Formula  System  Theory  Remark  Result
Al(CH$_3$)/Ir(100)  lateral cell area: 1.19 nm²  RPBE//rev-vdW-DF2  not checked against measurements; lies above a mixture of thinner and denser layers in rev-vdW-DF2  mean energy of formation per adsorbate from Al(s), CH$_4$(g) and H$_2$(g) at 3.4 per nm² -1.85 eV; mean energy of formation per adsorbate from Al(s), CH$_4$(g) and H$_2$(g) at 5.0 per nm² -1.85 eV
adlayer of NH on Al/Cu-terminated θ-CuAl$_2$(101)  lateral cell area: 1.41 nm²  r2SCAN+rVV10//rev-vdW-DF2  not checked against measurements; lies above a mixture of thinner and denser layers in rev-vdW-DF2  mean reaction energy per adsorbate for forming the adlayer from NH$_3$(g) and H$_2$(g), at 2.1 nm⁻² -0.89 eV
C adlayer on the Al-terminated Ni$_2$Al$_3$(10-11) surface  lateral cell area: 1.21 nm²  optB88-vdW//rev-vdW-DF2  not checked against measurements; the surface itself rearranges; at best metastable in rev-vdW-DF2; lies above a mixture of thinner and denser layers in rev-vdW-DF2  mean reaction energy per adsorbate for forming the adlayer from CH$_4$(g) and H$_2$(g), at 10.8 nm⁻² 1.99 eV
SiCl/Rh(100)  lateral cell area: 1.16 nm²  RPBE//rev-vdW-DF2  at best metastable in rev-vdW-DF2; a forced packing, past saturation  mean formation energy per adsorbate at 11.2 per nm², referenced to SiH$_4$(g), HCl(g) and H$_2$(g) -1.88 eV